Compound  Space group  Functional  Remark  CBM effective mass [m_e]
Ag₃SnF₇  Cm  DFT-LDA  -  0.45
KBaHgAs  F-43m  LDA (VWN)  -  0.18
CdAlInO₄  Imma  GGA-PBEsol  -  0.22
Cd₂Hg₂SSe₂Te  C2  r²SCAN  doubtful: the gap is so narrow that the bands may be inverted  0.03
Zr₂S₄Br₃Cl  P1  rVV10  doubtful  2.78
PdAs₂  C2/c  EV93  -  0.14
LiBa₂AgSb₂  P6̄m2  vdW-DF-cx  -  0.27
PdPbF₆  R3̄m  r²SCAN  -  0.70
MgZrSiO5  Cc  GGA-PBEsol  -  0.76
KNaMg₂Sn₄O₁₀F₂  C2/m  GGA-PBEsol  -  0.42
ZnCdBr₄  P222₁  GGA-PBEsol  -  0.35
KInO2  P63/mmc  DFT-LDA  -  0.31